Lu2GeO5 (C2/c), at 300 K by r²SCAN => a-axis lattice thermal conductivity 2.7 W/m·K, lattice thermal conductivity along the b axis 2.6 W/m·K, lattice thermal conductivity κl in the c direction 2.3 W/m·K